| formula | symmetry | case | theory | remark | result |
|---|---|---|---|---|---|
| ScAg2InO4 | P-3m1 | (10-10) surface, 11.2 Å film | HSE12s | - | CBM depth below vacuum 4.03 eV |
| Co2Se3 (cobalt selenide) | - | (0001) surface slab, roughly 10 Å in thickness, outermost Co sites occupied by Fe | DFT-PBEsol | - | spin polarisation of the electronic states near the Fermi level -17.30 % |
| Ba3SiGe2O9 | R-3m | - | DFT-r2SCAN | - | CBM effective mass 0.34 mₑ |
| VO2(R) | - | - | DFT (LDA) | - | electronic density of states near the Fermi level (within about 0.4 eV) 0.655 states/eV per atom; spin polarisation of the electronic states near the Fermi level 48.65 %; maximum local spin moment 0.923 μB |
| orthorhombic Zr5TaCoGa2 intermetallic | Ama2, No. 40 | far configuration | DFT-HSE06 | doubtful: it includes the strain energy of another functional's geometry | binding energy E_b of the defect pair (negative for attraction) -0.004 eV |
| orthorhombic Sr2SnO4 (strontium tin oxide) | Cmce, No. 64 | Ir incorporated on the Sn sublattice (Ir_Sn), substitution level 1/4 | DFT-HSE06 | - | unit-cell edge length a 5.662 angstrom; cell parameter along the b axis 12.43 angstrom; c 5.801 angstrom; average distance from the impurity site to the 6 nearest atoms 2.009 angstrom; relative variation of the volume per atom -1.522 % |
| orthorhombic GdRu2B2 (gadolinium ruthenium boride) | Fddd, No. 70 | - | optPBE-vdW | - | electronic density of states near the Fermi level (within about 0.2 eV) 0.384 states/eV per atom; spin polarisation of the electronic states near the Fermi level 7.06 %; maximum local spin moment 6.761 μB |
| tetragonal Ag2ZnCl4 (silver zinc chloride) | I-4, No. 82 | - | DFT-HSE06 | - | calculated largest spacing between adjacent energy levels near the Fermi level 3.749 eV; calculated energy separation between the highest filled and lowest empty states 3.749 eV |